| Compound | System | Method | Remark | Result |
|---|---|---|---|---|
| interstitial B at the coincidence interface of Al3Sc(111) with N-terminated TiN(111) | one solute atom per 0.87 nm², matched at 1:4 surface cells, rotated by 0°, TiN strained by -3.4% and -3.4% | r²SCAN | this method missed its lab check; an idealized interface, with no sites tried inside the TiN; the conductor would break within itself first | Rice-Wang change in the work of separation per solute atom (negative if embrittling) (solute on the TiN fracture surface) -4.20 eV; change in the work of separation per area (solute on the TiN fracture surface) -0.78 J/m² |
| amorphous InGaZnO4 with 6.9 OH per nm² | surface O atom (bonded to Ga and 2 Zn; accepting an H bond from O; 2.9 Å below the adsorbate-free surface's top heavy atom) beside intact adsorbed SiMe2(NMe2)2, coverage 0.86 per nm² | PBEsol ΔSCF on r2SCAN+rVV10 geometries | its lab check passed, but had no case like this; one small patch, and a learned potential made the glass; the surface is metastable, as it has a lower form; a bond of the surface opens | core-level O 1s binding energy (from the vacuum level of the adsorbate-free surface, calibrated to one measured line) 535.20 eV; core-level O 1s binding-energy shift (relative to the substrate's own line) 0.56 eV |
| α-cristobalite SiO2(101) with 4.9 F atoms per nm² | ligand transfer F* + SOCl2 → Cl* + SOFCl, which hands Cl to a top Si atom (originally bonded to 3 O and 1 F), surface unit cell of 1.63 nm² | r2SCAN+rVV10 | this method missed its lab check on barriers | activation barrier (from the adsorbed state) 2.36 eV; transition-state energy (relative to the separated reactants) 2.00 eV; reverse barrier (from the adsorbed products) 1.72 eV; overall barrier (largest rise from any state to a later one, desorption included) 2.36 eV |
| a-Si3N4 slab terminated by NH2 (4.3 nm⁻²) and NH (4.3 nm⁻²) | reaction RuCpEt(CO)2 → Ru(C5H5)Et(CO)* + CO (RuCpEt(CO)2 = dicarbonyl(cyclopentadienyl)(ethyl)ruthenium) at a full inhibitor layer of acetic acid (bound by AcOH + NH2* → C2H3O2* + NH3; 4.3 per nm²), less one molecule per cell,, 1.16 nm² surface unit cell | ωB97M-V//r2SCAN+rVV10 | not checked against measurements; its edge-sharing tetrahedra may be unusually reactive; one patch of a glass that a learned potential made; the slab has a lower form | reaction energy (from the separated reactants to the adsorbed products) 0.42 eV |
| single Ti atom on freestanding pristine monolayer 1H-WSe2 | - | RPBE on r2SCAN+rVV10 geometries | the same calculation in r2SCAN+rVV10 missed its lab check; the highest hop lies on one face, not in the crossing | energy relative to the free atom (at the transition state for passing through) -0.75 eV |
| SiO2 on the polar faces of GaN | Ga dangling bond (backed by three N) (charge +1; 1.1 Å into the GaN from the interface at the Ga face (0001) of GaN; nearest its centre are Ga at 0.0 Å, N at 1.9 Å and N at 1.9 Å) in a stack | PBEsol on HSE06 geometries | atoms' shifts narrowly missed their lab check; one small model of the interface | initial-state Ga 2p binding-energy shift caused by the defect (one atom 0.0 Å from the defect's centre) 1.71 eV; initial-state N 1s binding-energy shift caused by the defect (one atom 1.9 Å from the defect's centre, the 3rd highest in value of 3 sorts there) 0.83 eV; initial-state N 1s binding-energy shift caused by the defect (one atom 1.9 Å from the defect's centre, the 2nd highest in value of 3 sorts there) 0.90 eV; initial-state N 1s binding-energy shift caused by the defect (one atom 1.9 Å from the defect's centre, the highest in value of 3 sorts there) 0.96 eV; initial-state N 1s binding-energy shift caused by the defect (one atom 2.9 Å from the defect's centre) 0.62 eV; initial-state Ga 2p binding-energy shift caused by the defect (one atom 2.9 Å from the defect's centre, the lower in value of 2 sorts there) 0.62 eV |
| Al0.83Sc0.17N with 2.08% cation-site Lu doping in the layered-hexagonal (h-BN-type) phase, layers held planar | fully relaxed Al39Sc8LuN48 supercell, one special quasi-random structure | HSE06 on r2SCAN+rVV10 geometries | not checked against measurements | highest filled level relative to the wurtzite phase's (aligned at the anions) 1.35 eV; lowest empty level relative to the wurtzite phase's (aligned at the anions) -0.32 eV |
| Br substituting for Te in free-standing monolayer GaTe | - | dielectric-dependent range-separated hybrid r2SCAN | - | most stable charge with Fermi level in mid gap 1 e; highest stable charge 1 e; lowest stable charge -1 e |